DFT results

1. Cr-Ni compound CrNi<sub>7</sub> (P4/mmm): r2SCAN V<sub>zz</sub>(Cr) -0.54 ×10²¹ V/m², asymmetry parameter of the electric field gradient at Cr 0.00, magnitude of the Cr quadrupole coupling constant 1.96 MHz, highest ν<sub>NQR</sub>(Cr) 0.982 MHz
2. Mg<sub>2</sub>Mn<sub>3</sub>O<sub>8</sub> (magnesium manganese oxide) (R3m): r2SCAN+U V<sub>zz</sub>(Mn) 6.25 ×10²¹ V/m², asymmetry parameter of the electric field gradient at Mn 0.23, magnitude of the Mn quadrupole coupling constant 49.8 MHz, highest ν<sub>NQR</sub>(Mn) 14.8 MHz
3. Cr<sub>2</sub>MnSnN (chromium manganese tin nitride) (P4/mmm): r2SCAN V<sub>zz</sub>(Cr) -5.38 ×10²¹ V/m², asymmetry parameter of the electric field gradient at Cr 0.16, magnitude of the Cr quadrupole coupling constant 19.5 MHz, highest ν<sub>NQR</sub>(Cr) 9.79 MHz, V<sub>zz</sub>(Mn) -8.13 ×10²¹ V/m², asymmetry parameter of the electric field gradient at Mn 0.21
4. Ba-Sr-Ca-Au compound BaSrCaAu<sub>2</sub> (C2/m): r2SCAN V<sub>zz</sub>(Ba) 6.27 ×10²¹ V/m², asymmetry parameter of the electric field gradient at Ba 0.10, magnitude of the Ba quadrupole coupling constant 35.8 MHz, highest ν<sub>NQR</sub>(Ba) 17.9 MHz, V<sub>zz</sub>(Sr) 2.87 ×10²¹ V/m², asymmetry parameter of the electric field gradient at Sr 0.53
5. Ga3ZrCl7 (Cm): r2SCAN+rVV10 V<sub>zz</sub>(Zr) -0.75 ×10²¹ V/m², asymmetry parameter of the electric field gradient at Zr 0.78, magnitude of the Zr quadrupole coupling constant 3.19 MHz, highest ν<sub>NQR</sub>(Zr) 0.874 MHz
6. C<sub>8</sub>H<sub>21</sub>NO<sub>3</sub>Se (P-1): r2SCAN+rVV10 V<sub>zz</sub>(N) -0.32 ×10²¹ V/m², asymmetry parameter of the electric field gradient at N 0.08, magnitude of the N quadrupole coupling constant 0.158 MHz, highest ν<sub>NQR</sub>(N) 0.122 MHz, V<sub>zz</sub>(Se) -34.5 ×10²¹ V/m², asymmetry parameter of the electric field gradient at Se 0.50
7. K2MgV2O7 (P42/mnm): r2SCAN V<sub>zz</sub>(Mg) 0.82 ×10²¹ V/m², asymmetry parameter of the electric field gradient at Mg 0.00, magnitude of the Mg quadrupole coupling constant 3.93 MHz, highest ν<sub>NQR</sub>(Mg) 1.18 MHz, V<sub>zz</sub>(V) 3.50 ×10²¹ V/m², asymmetry parameter of the electric field gradient at V 0.41
8. BaNbSbO<sub>6</sub> (P-31c): r2SCAN V<sub>zz</sub>(Ba) -5.67 ×10²¹ V/m², asymmetry parameter of the electric field gradient at Ba 0.00, magnitude of the Ba quadrupole coupling constant 32.3 MHz, highest ν<sub>NQR</sub>(Ba) 16.2 MHz, V<sub>zz</sub>(Nb) 2.35 ×10²¹ V/m², asymmetry parameter of the electric field gradient at Nb 0.00
9. Ag<sub>2</sub>Sn<sub>2</sub>Te<sub>3</sub> (silver tin telluride) (P2<sub>1</sub>/c): r2SCAN+rVV10 V<sub>zz</sub>(Ag) -4.50 ×10²¹ V/m², asymmetry parameter of the electric field gradient at Ag 0.43, V<sub>zz</sub>(Sn) -6.85 ×10²¹ V/m², asymmetry parameter of the electric field gradient at Sn 0.97
10. Sr-Mg-Sn compound SrMgSn (P-62m): r2SCAN V<sub>zz</sub>(Sr) 4.84 ×10²¹ V/m², asymmetry parameter of the electric field gradient at Sr 0.29, magnitude of the Sr quadrupole coupling constant 35.7 MHz, highest ν<sub>NQR</sub>(Sr) 5.91 MHz, V<sub>zz</sub>(Mg) -0.60 ×10²¹ V/m², asymmetry parameter of the electric field gradient at Mg 0.96
11. C<sub>18</sub>H<sub>20</sub>CuN<sub>2</sub>O<sub>10</sub>S<sub>2</sub> (P-1): r2SCAN+rVV10 V<sub>zz</sub>(N) -5.90 ×10²¹ V/m², asymmetry parameter of the electric field gradient at N 0.20, magnitude of the N quadrupole coupling constant 2.92 MHz, highest ν<sub>NQR</sub>(N) 2.33 MHz, V<sub>zz</sub>(Cu) 3.15 ×10²¹ V/m², asymmetry parameter of the electric field gradient at Cu 0.86
12. TaWB<sub>2</sub> (tantalum tungsten boride) (Pmc2<sub>1</sub>): r2SCAN V<sub>zz</sub>(Ta) -2.66 ×10²¹ V/m², asymmetry parameter of the electric field gradient at Ta 0.62, magnitude of the Ta quadrupole coupling constant 204 MHz, highest ν<sub>NQR</sub>(Ta) 41.9 MHz, V<sub>zz</sub>(W) -4.26 ×10²¹ V/m², asymmetry parameter of the electric field gradient at W 0.91
13. Sr2PdZn2P3 (P63/mmc): r2SCAN V<sub>zz</sub>(Sr) -2.40 ×10²¹ V/m², asymmetry parameter of the electric field gradient at Sr 0.00, magnitude of the Sr quadrupole coupling constant 17.7 MHz, highest ν<sub>NQR</sub>(Sr) 2.95 MHz, V<sub>zz</sub>(Zn) 0.70 ×10²¹ V/m², asymmetry parameter of the electric field gradient at Zn 0.00
14. Tl3Cr2PaS6 (C2/m): r2SCAN V<sub>zz</sub>(Cr) -0.60 ×10²¹ V/m², asymmetry parameter of the electric field gradient at Cr 0.39, magnitude of the Cr quadrupole coupling constant 2.17 MHz, highest ν<sub>NQR</sub>(Cr) 1.11 MHz
15. Ta3VCr7Al (P3m1): r2SCAN V<sub>zz</sub>(V) -4.03 ×10²¹ V/m², asymmetry parameter of the electric field gradient at V 0.00, magnitude of the V quadrupole coupling constant 5.06 MHz, highest ν<sub>NQR</sub>(V) 1.09 MHz, V<sub>zz</sub>(Al) 0.24 ×10²¹ V/m², asymmetry parameter of the electric field gradient at Al 0.00
16. BaRh<sub>2</sub>SnGe (barium rhodium tin germanide) (I4mm): r2SCAN V<sub>zz</sub>(Sn) 1.81 ×10²¹ V/m², asymmetry parameter of the electric field gradient at Sn 0.00, V<sub>zz</sub>(Ge) 7.58 ×10²¹ V/m², asymmetry parameter of the electric field gradient at Ge 0.00, magnitude of the Ge quadrupole coupling constant 35.9 MHz, highest ν<sub>NQR</sub>(Ge) 5.99 MHz
17. Y-Fe-Co compound YFe<sub>2</sub>Co (R-3m): r2SCAN V<sub>zz</sub>(Fe) -5.46 ×10²¹ V/m², asymmetry parameter of the electric field gradient at Fe 0.30
18. C9H4N2O4Pb (P21/c): r2SCAN+rVV10 V<sub>zz</sub>(Pb) -22.5 ×10²¹ V/m², asymmetry parameter of the electric field gradient at Pb 0.31
19. BaCaSn<sub>2</sub>O<sub>6</sub> (barium calcium tin oxide) (Pmc2<sub>1</sub>): r2SCAN V<sub>zz</sub>(Ba) -7.93 ×10²¹ V/m², asymmetry parameter of the electric field gradient at Ba 0.96, magnitude of the Ba quadrupole coupling constant 45.3 MHz, highest ν<sub>NQR</sub>(Ba) 25.9 MHz, V<sub>zz</sub>(Ca) -1.88 ×10²¹ V/m², asymmetry parameter of the electric field gradient at Ca 0.01
20. Zr-Ti compound Zr<sub>8</sub>Ti (I4/mmm): r2SCAN V<sub>zz</sub>(Ti) 0.06 ×10²¹ V/m², asymmetry parameter of the electric field gradient at Ti 0.00, magnitude of the Ti quadrupole coupling constant 0.368 MHz, highest ν<sub>NQR</sub>(Ti) 0.079 MHz
21. Y-Ni-Cd compound YNi<sub>4</sub>Cd (F-43m): r2SCAN V<sub>zz</sub>(Y) 0.00 ×10²¹ V/m², V<sub>zz</sub>(Ni) -1.57 ×10²¹ V/m², asymmetry parameter of the electric field gradient at Ni 0.00, magnitude of the Ni quadrupole coupling constant 6.14 MHz, highest ν<sub>NQR</sub>(Ni) 3.07 MHz, V<sub>zz</sub>(Cd) 0.00 ×10²¹ V/m²
22. Hf-Mn-Al compound Hf<sub>3</sub>Mn<sub>8</sub>Al (Cm): r2SCAN V<sub>zz</sub>(Al) -0.68 ×10²¹ V/m², asymmetry parameter of the electric field gradient at Al 0.85, magnitude of the Al quadrupole coupling constant 2.42 MHz, highest ν<sub>NQR</sub>(Al) 0.656 MHz
23. Y-Cu-Sn compound Y<sub>2</sub>Cu<sub>2</sub>Sn<sub>3</sub> (Cmcm): r2SCAN V<sub>zz</sub>(Cu) -1.57 ×10²¹ V/m², asymmetry parameter of the electric field gradient at Cu 0.70, magnitude of the Cu quadrupole coupling constant 8.38 MHz, highest ν<sub>NQR</sub>(Cu) 4.52 MHz
24. Bi2FeTiO6 (Pm): r2SCAN+U V<sub>zz</sub>(Fe) 15.3 ×10²¹ V/m², asymmetry parameter of the electric field gradient at Fe 0.04, V<sub>zz</sub>(Ti) -0.72 ×10²¹ V/m², asymmetry parameter of the electric field gradient at Ti 0.59, magnitude of the Ti quadrupole coupling constant 4.32 MHz, highest ν<sub>NQR</sub>(Ti) 0.892 MHz
25. Hf-V-Ga compound Hf<sub>3</sub>V<sub>2</sub>Ga<sub>3</sub> (P6<sub>3</sub>/mcm): r2SCAN V<sub>zz</sub>(Hf) -12.7 ×10²¹ V/m², asymmetry parameter of the electric field gradient at Hf 0.49, magnitude of the Hf quadrupole coupling constant 1033 MHz, highest ν<sub>NQR</sub>(Hf) 216 MHz, V<sub>zz</sub>(V) -3.55 ×10²¹ V/m², asymmetry parameter of the electric field gradient at V 0.05
26. K<sub>4</sub>CdBr<sub>6</sub> (potassium cadmium bromide) (R-3c): r2SCAN+rVV10 V<sub>zz</sub>(Cd) -0.10 ×10²¹ V/m², asymmetry parameter of the electric field gradient at Cd 0.00, V<sub>zz</sub>(Br) 13.0 ×10²¹ V/m², asymmetry parameter of the electric field gradient at Br 0.21, magnitude of the Br quadrupole coupling constant 96.9 MHz, highest ν<sub>NQR</sub>(Br) 48.8 MHz
27. La2Rh3ZnSb4 (P-4m2): r2SCAN V<sub>zz</sub>(La) -3.16 ×10²¹ V/m², asymmetry parameter of the electric field gradient at La 0.70, magnitude of the La quadrupole coupling constant 15.8 MHz, highest ν<sub>NQR</sub>(La) 3.20 MHz, V<sub>zz</sub>(Zn) -2.27 ×10²¹ V/m², asymmetry parameter of the electric field gradient at Zn 0.00
28. C<sub>12</sub>H<sub>14</sub>N<sub>2</sub>O (P2<sub>1</sub>): r2SCAN+rVV10 V<sub>zz</sub>(O) 16.1 ×10²¹ V/m², asymmetry parameter of the electric field gradient at O 0.88, magnitude of the O quadrupole coupling constant 9.99 MHz, highest ν<sub>NQR</sub>(O) 2.69 MHz
29. Nb-Ag-Au compound Nb<sub>4</sub>AgAu<sub>5</sub> (P4/mmm): r2SCAN V<sub>zz</sub>(Ag) 1.91 ×10²¹ V/m², asymmetry parameter of the electric field gradient at Ag 0.00
30. La-Ni-Cu compound La<sub>2</sub>Ni<sub>4</sub>Cu<sub>5</sub> (Fmmm): r2SCAN V<sub>zz</sub>(La) -9.17 ×10²¹ V/m², asymmetry parameter of the electric field gradient at La 0.48, magnitude of the La quadrupole coupling constant 45.7 MHz, highest ν<sub>NQR</sub>(La) 9.55 MHz, V<sub>zz</sub>(Ni) -2.45 ×10²¹ V/m², asymmetry parameter of the electric field gradient at Ni 0.84
31. Mg-Ni-Al compound Mg<sub>2</sub>Ni<sub>3</sub>Al<sub>9</sub> (C2/c): r2SCAN V<sub>zz</sub>(Mg) -0.21 ×10²¹ V/m², asymmetry parameter of the electric field gradient at Mg 0.91, magnitude of the Mg quadrupole coupling constant 1.01 MHz, highest ν<sub>NQR</sub>(Mg) 0.272 MHz
32. C<sub>13</sub>H<sub>17</sub>BrN<sub>2</sub>O (P2<sub>1</sub>): r2SCAN+rVV10 V<sub>zz</sub>(O) 17.1 ×10²¹ V/m², asymmetry parameter of the electric field gradient at O 0.86, magnitude of the O quadrupole coupling constant 10.6 MHz, highest ν<sub>NQR</sub>(O) 2.86 MHz, V<sub>zz</sub>(Br) 5.93 ×10²¹ V/m², asymmetry parameter of the electric field gradient at Br 0.59